First-principles data

B2Ta5W4 (space group Cmmm)
functional: the bands' velocities (r2SCAN, with PBEsol's spin-orbit correction)
plasma energy in r2SCAN, with any correction for spin-orbit coupling: 5.00 eV

Au4HfSc (space group P4/mmm), spin-orbit: if heavy
functional: the bands' velocities (r2SCAN, with PBEsol's spin-orbit correction)
plasma energy in r2SCAN, with any correction for spin-orbit coupling: 3.59 eV

Ga4GeHfTaZn (space group Pmm2), spin-orbit: if heavy
functional: the bands' velocities (r2SCAN, with PBEsol's spin-orbit correction)
plasma energy in r2SCAN, with any correction for spin-orbit coupling: 3.34 eV

CuHf5Sn3 (space group P63/mcm), spin-orbit: if heavy
functional: the bands' velocities (r2SCAN, with PBEsol's spin-orbit correction)
plasma energy in r2SCAN, with any correction for spin-orbit coupling: 2.48 eV